Simulation summary

| formula | space group | system | functional | remark | result |
|---|---|---|---|---|---|
| Hg4MgS4Te | Imm2 | - | r2SCAN meta-GGA | - | crystal density 6.655 g/cm3; mean nearest-neighbour (NN) spacing 2.569 Å; lattice parameter a 4.273 Å; lattice constant b 4.275 Å; c-axis length 29.57 Å; avg. NN distance at the Mg site (4 neighbors) 2.472 Å |
| BAl2As3 | P3m1 | - | r2SCAN-L | - | calculated E_g^dir 0.574 eV |
| rhombohedral SrY₂Al₉ | R-3m, No. 166 | - | DFT (PBEsol) | - | lowest zone-centre optic mode frequency (negative when imaginary) 100.9 cm^-1; ρ_ph(300 K) in the ab plane 27.71 uOhm cm; phonon contribution to the c-axis resistivity at 300 K 34.76 uOhm cm; electron-phonon coupling constant λ 0.316; electronic mean free path at T = 300 K 7.698 nm |
| Sr2MgSbAs | Cmc21 | - | PET-OMat-S (machine-learned potential) | - | polycrystalline transverse sound velocity 2.334 km s⁻¹; elastic Debye temperature θ_D 242.7 K |
| orthorhombic Al₅Bi₂AsSe₃ | Pmm2, No. 25 | - | DFT (PBEsol) | - | mean atomic volume 28 Å3/atom |
| Ta2Mn3Be | R-3m | - | HSE06 hybrid DFT | - | ΔH_f 0.7 eV atom⁻¹ |
| Cd5S4Se | R3m | at 4 GPa | r2SCAN meta-GGA | - | lowest zone-centre optic mode frequency (negative when imaginary) 21.36 cm^-1 |
| CdSbS2Br | C2/m | - | r2SCAN meta-GGA | without LO-TO splitting | maximum zone-center phonon frequency (no LO-TO splitting) 325 cm^-1 |